GGA-PBEsol predicts that KCdCO3F [P-6m2] has a ΔHf of -1.77 eV/atom.
GGA-PBEsol predicts that MoNbC2 [No. 189] has a ΔHf of -0.21 eV/atom.
PET-OMAD-S (machine-learned potential) gives Sc4Sb3Se [No. 65] a ΔHf of -1.18 eV/atom.
GGA-PBEsol gives WZr4N4 [No. 87] a ΔHf of -1.59 eV/atom.
PET-OMat-S (machine-learned potential) predicts that Au4HfSc5 [No. 123] has a ΔHf of -0.64 eV/atom.
GGA-PBEsol predicts that PtCe [No. 63] has a ΔHf of -0.96 eV/atom. Measurements on it find a formation enthalpy of -207.6 kJ/mol (298 K, high temperature calorimetry).
HSE06 gives WLiNa2O3F3 [No. 146] a ΔHf of -2.59 eV/atom.
WC gives ordered CdS0.25Se0.5Te0.25 [No. 119] (remark: doubtful: it includes the strain energy of another functional's geometry) a ΔHf of -0.39 eV/atom.
OFR2 predicts that Co7Nb [No. 225] (remark: doubtful: it includes the strain energy of another functional's geometry) has a ΔHf of 0.02 eV/atom.
r²SCAN+rVV10 gives PbAgSeBr [No. 129] a ΔHf of -0.18 eV/atom.
r²SCAN gives CrW4NbTiTa [No. 166] (ordered R-3m structure with 100% unlike-atom pairs) a ΔHf of 0.06 eV/atom.
MS-PBEl predicts that Ni2PtSi [No. 119] has a ΔHf of -0.44 eV/atom.